Computed values

K2Mg5Sn3 (I4/mmm), p-type carriers / HSE06 with spin–orbit coupling / Seebeck coefficient at 600 K (doping 1e+20 per cm³) -7 μV/K
BaIr2GaAs (I4mm) / r2SCAN / quadrupole coupling size (Ir) 168 MHz / highest NQR line (Ir) 84.4 MHz
P-4m2 AlInAs2(001) [zincblende (100)] on C2/c CaGa4O7(100) / r2SCAN+rVV10 / work of separation 1.57 J/m² / shortest distance across 1.80 Å / interface dipole -0.67 eV
Ba2CuZn (P6_3/mmc) / r2SCAN+rVV10 / net moment 0.0 μB per atom
AuSb2S2 (P2_1/m) / r2SCAN with spin–orbit coupling (remark: The undoped crystal's own electrons and holes change the coefficient by 10 μV/K or more up to 10²¹ per cm³ at 300 K, up to 10²¹ at 600 K and up to 10²¹ at 900 K, and the second set's often at heavier doping and lower temperature too. Those values hang on the overlap, and on giving electrons and holes the same relaxation time. r2SCAN can close a real gap. HSE06 gives these bands no gap) / undoped conductivity over relaxation time (second, 300 K) 70 ×10¹⁸ per Ω m s
SnO(SO4) (C2/c), temp. 300 K / r2SCAN / four phonon percent of heat carrying phonons scattering 14 / tunnelling percent of conductivity 8
Li2CaGeO4 (I-42m), Sb substituting for Ge (Sb_Ge), in the growth environment that most promotes this defect / r2SCAN with HSE06 band edges / formation energy with Fermi level at valence band top (charge +1) -2.26 eV / formation energy with Fermi level at valence band top (charge 0) 2.16 eV / formation energy with Fermi level at valence band top (charge -1) 6.16 eV
C18H12Lu2O14 (P-1), Cl substituting for O (Cl_O), 2i, frac. coords. 0.36 0.55 0.33, atomic μ fixed by the host's decomposition phases / r2SCAN+rVV10 with HSE06 band edges (remark: further charges may be stable) / formation energy with Fermi level at valence band top (charge +1) -0.64 eV
Na2CuIrF7 (Imma), 193Ir Mössbauer spectrum / r2SCAN / quadrupole splitting (Ir) -1.12 mm/s / field gradient Vzz (Ir) -6.97 ×10²¹ V/m² / field gradient's asymmetry (Ir) 0.52
AgAu4Ga2 (C2/m), 197Au Mössbauer spectrum / r2SCAN / quadrupole splitting (Au) -1.50 mm/s / field gradient Vzz (Au) -13.8 ×10²¹ V/m² / field gradient's asymmetry (Au) 0.38
Ba12AgAu6 (Im-3) / r2SCAN / log moment slope with log volume 0.89
Nb3Ru2Ir (Cmmm), iridium-193 Mössbauer spectra / r2SCAN / quadrupole splitting (Ir) 0.85 mm/s / field gradient Vzz (Ir) 5.50 ×10²¹ V/m² / field gradient's asymmetry (Ir) 0.03
Nb2AuSn (P4/mmm) / r2SCAN / quadrupole coupling size (Au) 353 MHz / highest NQR line (Au) 176 MHz
Ba6AsN (C2/m) / r2SCAN+rVV10 / net moment 0.0 μB per atom
Sr2AuSi2 (C2/m) / r2SCAN / field gradient Vzz (Au) 48.5 ×10²¹ V/m² / field gradient's asymmetry (Au) 0.04 / quadrupole coupling size (Au) 641 MHz / highest NQR line (Au) 321 MHz
Ba5Ag2P (C2/c) / r2SCAN / field gradient Vzz (Ag) 6.38 ×10²¹ V/m² / field gradient's asymmetry (Ag) 0.73 / field gradient Vzz (P) -1.00 ×10²¹ V/m² / field gradient's asymmetry (P) 0.66